DFT results

Compound, Space group, Theory, Elastic stiffness coefficient c44 [GPa], Poisson's ratio (Hill), "Speed of sound (longitudinal, polycrystalline) [km/s]", Transverse wave speed cT in a polycrystalline solid [km/s], θD from the mean sound velocity [K]
Sc3Ru3BP2, P-62m, SevenNet-0 (machine-learned potential), 79.20, 0.368, 6.155, 2.811, 390.2
NbMoSi, "P-62m, no. 189", PET-OMat-S (machine-learned potential), 128.1, 0.273, 6.813, 3.808, 505.1